DFT results

Calculations on SrBeF4 (strontium fluoroberyllate) (space group Pna2_1) with DFT (r2SCAN) yield a high-frequency relative permittivity of 2.11, a minimum optical phonon frequency at q = 0 of 71 cm^-1 and a highest zone-centre vibrational frequency including the LO shift of 958 cm^-1. Calculations on Rb3(CN)(N3)Br (space group P1) with DFT (r2SCAN) yield an average volume per atom of 24 Å³/atom. Calculations on MgMn2Bi2 (space group P-3m1) with r²SCAN+rVV10 yield a calculated band gap Eg of 0.1 eV. With PBEsol, Reuss's bound at 300 K, we obtain for LaRuSi3 (space group I4mm) a BR (300 K, PBEsol) of 121 GPa.